{"compound": "TaNb₃Ir₈", "space_group": "P1, triclinic", "method": "DFT (r2SCAN)", "Nb–neighbour distance averaged over the 12 closest atoms [Å]": 2.810}
{"compound": "Ti₂NbTaCo₄Si₄", "space_group": "Pmm2, orthorhombic", "method": "DFT (PBEsol)", "Nb–neighbour distance averaged over the 12 closest atoms [Å]": 2.690}
{"compound": "TaNbV₂Ni₁₂", "space_group": "Fmm2, orthorhombic", "method": "DFT (r2SCAN)", "Nb–neighbour distance averaged over the 12 closest atoms [Å]": 2.558}